First-principles data

Crystal, Symmetry, Case, Theory, Calculated bandgap energy [eV]
In₃BN₂P₂, "P4̄m2, No. 115", -, r²SCAN+SOC, 0.00
calcite-type cadmium(II) carbonate, -, P = 3 GPa, HSE, 4.61
Li₂HgSnSeTe₃, "Cm, No. 8", -, evGW@r²SCAN, 1.62
BeSnSb2, I-42d, -, r²SCAN, 0.29